Simulation summary

## Ca2Mo3O8 (calcium molybdenum oxide) (P-1, triclinic), T/K = 600
r2SCAN+U results
a-axis lattice thermal conductivity of a single 100 nm grain: 2.9 W/mK
κL ∥ b (within one 100 nm grain): 4.0 W/mK
κL along c in a single 100 nm grain: 2.7 W/mK

## Ba2TbNbO6 (barium terbium niobium oxide) (I4/m, tetragonal), T/K = 300
r2SCAN results
a-axis lattice thermal conductivity of a single 100 nm grain: 1.5 W/mK
κL ∥ b (within one 100 nm grain): 1.5 W/mK
κL along c in a single 100 nm grain: 1.6 W/mK

## NiZrTeO6 (P-31c), at 300 K
r2SCAN+U results
a-axis lattice thermal conductivity of a single 100 nm grain: 3.4 W/mK
κL ∥ b (within one 100 nm grain): 3.4 W/mK
κL along c in a single 100 nm grain: 3.0 W/mK

## CsGa3S5 (cesium gallium sulfide) (P2_1/c, monoclinic), T/K = 600
r2SCAN+rVV10 results
a-axis lattice thermal conductivity of a single 100 nm grain: 0.33 W/mK
κL ∥ b (within one 100 nm grain): 0.55 W/mK
κL along c in a single 100 nm grain: 0.66 W/mK

## ordered Mg0.5Cd0.25Zn0.25O (I-42m, tetragonal), T/K = 600
r2SCAN results
a-axis lattice thermal conductivity of a single 100 nm grain: 8.2 W/mK
κL ∥ b (within one 100 nm grain): 8.2 W/mK
κL along c in a single 100 nm grain: 4.0 W/mK

## BaO9TeW2 (P2_1, monoclinic), T/K = 600
r2SCAN results
a-axis lattice thermal conductivity of a single 100 nm grain: 0.90 W/mK
κL ∥ b (within one 100 nm grain): 1.1 W/mK
κL along c in a single 100 nm grain: 0.72 W/mK

## Ba3TiSn2O9 (barium titanium tin oxide) (P-3m1, trigonal), T/K = 600
r2SCAN results
a-axis lattice thermal conductivity of a single 100 nm grain: 2.8 W/mK
κL ∥ b (within one 100 nm grain): 2.8 W/mK
κL along c in a single 100 nm grain: 2.8 W/mK

## triclinic B2Mg2O5, T/K = 600
r2SCAN results
a-axis lattice thermal conductivity of a single 100 nm grain: 5.1 W/mK
κL ∥ b (within one 100 nm grain): 4.5 W/mK
κL along c in a single 100 nm grain: 4.1 W/mK

## ordered Sr0.5Ca0.5N (C2/m, monoclinic), T/K = 300
r2SCAN results
a-axis lattice thermal conductivity of a single 100 nm grain: 2.5 W/mK
κL ∥ b (within one 100 nm grain): 5.4 W/mK
κL along c in a single 100 nm grain: 3.2 W/mK

## BaZnCr2O8 (barium zinc chromium oxide) (R-3, rhombohedral), T/K = 600
r2SCAN results
a-axis lattice thermal conductivity of a single 100 nm grain: 1.2 W/mK
κL ∥ b (within one 100 nm grain): 1.2 W/mK
κL along c in a single 100 nm grain: 0.86 W/mK

## O2Te (C2/c, monoclinic), T/K = 600
r2SCAN+rVV10 results
a-axis lattice thermal conductivity of a single 100 nm grain: 2.2 W/mK
κL ∥ b (within one 100 nm grain): 1.1 W/mK
κL along c in a single 100 nm grain: 4.1 W/mK

## Ba2CuLa4O10Pt (Cmmm, orthorhombic), T/K = 300
r2SCAN results
a-axis lattice thermal conductivity of a single 100 nm grain: 2.1 W/mK
κL ∥ b (within one 100 nm grain): 2.0 W/mK
κL along c in a single 100 nm grain: 2.4 W/mK

## Al2(SeO4)3 (R-3), at 600 K
r2SCAN results
a-axis lattice thermal conductivity of a single 100 nm grain: 1.6 W/mK
κL ∥ b (within one 100 nm grain): 1.6 W/mK
κL along c in a single 100 nm grain: 1.3 W/mK

## MgAuO2 (Cmmm), at 300 K
r2SCAN results
a-axis lattice thermal conductivity of a single 100 nm grain: 9.3 W/mK
κL ∥ b (within one 100 nm grain): 5.1 W/mK
κL along c in a single 100 nm grain: 14 W/mK

## Cs2RbV3F12 (P-1), at 300 K
r2SCAN+U results
a-axis lattice thermal conductivity of a single 100 nm grain: 0.61 W/mK
κL ∥ b (within one 100 nm grain): 0.94 W/mK
κL along c in a single 100 nm grain: 0.94 W/mK

## CsHoZnTe3 (Cmcm), at 300 K
r2SCAN+rVV10 results
a-axis lattice thermal conductivity of a single 100 nm grain: 1.5 W/mK
κL ∥ b (within one 100 nm grain): 0.38 W/mK
κL along c in a single 100 nm grain: 0.95 W/mK

## Sr2Mn2SnO8 (strontium manganese tin oxide) (C2/m, monoclinic), T/K = 600
r2SCAN+U results
a-axis lattice thermal conductivity of a single 100 nm grain: 3.2 W/mK
κL ∥ b (within one 100 nm grain): 3.9 W/mK
κL along c in a single 100 nm grain: 4.7 W/mK

## Sr2Ca3Sb4 (strontium calcium antimonide) (P2_1/c, monoclinic), T/K = 600
r2SCAN+rVV10 results
a-axis lattice thermal conductivity of a single 100 nm grain: 0.42 W/mK
κL ∥ b (within one 100 nm grain): 0.45 W/mK
κL along c in a single 100 nm grain: 0.43 W/mK

## O6Si2Ti (C2/c, monoclinic), T/K = 600
r2SCAN results
a-axis lattice thermal conductivity of a single 100 nm grain: 3.5 W/mK
κL ∥ b (within one 100 nm grain): 3.6 W/mK
κL along c in a single 100 nm grain: 5.8 W/mK

## CaO (calcium oxide) (P6_3/mmc, hexagonal), T/K = 600
r2SCAN results
a-axis lattice thermal conductivity of a single 100 nm grain: 9.2 W/mK
κL ∥ b (within one 100 nm grain): 9.2 W/mK
κL along c in a single 100 nm grain: 20 W/mK

## Cu2Cr3HfS8 (copper chromium hafnium sulfide) (Pmna, orthorhombic), T/K = 600
r2SCAN results
remark: metallic, and in good metals electrons carry most of the heat; the lattice part leaves out scattering by electrons, so may be too high
a-axis lattice thermal conductivity of a single 100 nm grain: 2.1 W/mK
κL ∥ b (within one 100 nm grain): 1.7 W/mK
κL along c in a single 100 nm grain: 1.9 W/mK

## CuGaSTe (Cc, monoclinic), T/K = 600
r2SCAN results
a-axis lattice thermal conductivity of a single 100 nm grain: 2.0 W/mK
κL ∥ b (within one 100 nm grain): 1.9 W/mK
κL along c in a single 100 nm grain: 2.2 W/mK

## LuWO4 (lutetium tungsten oxide) (P2/c, monoclinic), T/K = 300
r2SCAN+U results
a-axis lattice thermal conductivity of a single 100 nm grain: 4.9 W/mK
κL ∥ b (within one 100 nm grain): 3.3 W/mK
κL along c in a single 100 nm grain: 5.0 W/mK

## Co3Sb4O6F6 (R3), at 300 K
r2SCAN+U results
a-axis lattice thermal conductivity of a single 100 nm grain: 1.2 W/mK
κL ∥ b (within one 100 nm grain): 1.2 W/mK
κL along c in a single 100 nm grain: 1.3 W/mK